Within MS-PBEl, GaIn₂P₃ in Immm is found to have a density of electronic states g(E) within roughly 0.2 eV on either side of the Fermi level of 0.523 states/eV per atom.
Al₄AgCoRu₃ in Fmm2 (+2.4% (001) biaxial strain) was studied in DFT (PBEsol) (remark: doubtful: the average over energy may be far from the value at the Fermi level itself, and can even change the other way), where its density of electronic states g(E) within roughly 0.2 eV on either side of the Fermi level equals 0.785 states/eV per atom.
Within HSE06 hybrid DFT, Au₆MnHf in C2/m (uniaxially strained by +2.4% along [010]) is found to have a density of electronic states g(E) within roughly 0.2 eV on either side of the Fermi level of 0.276 states/eV per atom, a spin polarisation of the electronic states near the Fermi level of 1.67 %, a highest spin moment of any atom of 4.613 μ_B, a strain energy per atom of 2.126 meV atom⁻¹ and an applied uniaxial stress (σ > 0 for tension) of 1.619 GPa.
Within r2SCAN meta-GGA, CuRb₂Po₂ in Ibam (+1% (001) biaxial strain) is found to have a density of electronic states g(E) within roughly 0.2 eV on either side of the Fermi level of 0.905 states/eV per atom, a strain energy per atom of 0.747 meV atom⁻¹ and an average in-plane normal stress (+ tensile, − compressive) of 0.316 GPa.
CuPtRh₆ in C2/m was studied in r2SCAN meta-GGA, where its density of electronic states g(E) within roughly 0.2 eV on either side of the Fermi level equals 1.199 states/eV per atom.
FeMoV₆ in P4/mmm was studied in HSE06 hybrid DFT, where its density of electronic states g(E) within roughly 0.2 eV on either side of the Fermi level equals 0.654 states/eV per atom.
Ni₂Se in Cmcm was studied in optB88-vdW, where its density of electronic states g(E) within roughly 0.2 eV on either side of the Fermi level equals 1.112 states/eV per atom.
CoTiY₂Si₂ in P4̄m2 was studied in r2SCAN meta-GGA (remark: doubtful), where its density of electronic states g(E) within roughly 0.2 eV on either side of the Fermi level equals 0.856 states/eV per atom.
Within r2SCAN meta-GGA, YTiCl6 in Fm-3m is found to have a density of electronic states g(E) within roughly 0.2 eV on either side of the Fermi level of 0.751 states/eV per atom, a spin polarisation of the electronic states near the Fermi level of 100 % and a highest spin moment of any atom of 0.884 μ_B.
TaRb₂Br₆ in Fm3̄m was studied in r2SCAN meta-GGA, where its density of electronic states g(E) within roughly 0.2 eV on either side of the Fermi level equals 1.032 states/eV per atom, its shear modulus (VRH average) equals 7.32 GPa, its polycrystalline Young's modulus (Hill) equals 18.69 GPa, its single-crystal elastic constant C11 equals 20.36 GPa, its single-crystal elastic constant C12 equals 10.72 GPa and its single-crystal elastic constant C44 equals 9.69 GPa.
Ni₄PdCo₂Pt in Pmmm (uniaxially strained by -0.5% along [100]) was studied in r2SCAN meta-GGA (remark: doubtful: the cells may be in different spin or electronic states, so their differences needn't come from the stated change), where its density of electronic states g(E) within roughly 0.2 eV on either side of the Fermi level equals 0.996 states/eV per atom, its spin polarisation of the electronic states near the Fermi level equals -73.66 % and its highest spin moment of any atom equals 2.079 μ_B.
MnAgSi in P4/nmm was studied in MS2, where its density of electronic states g(E) within roughly 0.2 eV on either side of the Fermi level equals 0.349 states/eV per atom, its spin polarisation of the electronic states near the Fermi level equals -44.33 % and its highest spin moment of any atom equals 2.350 μ_B.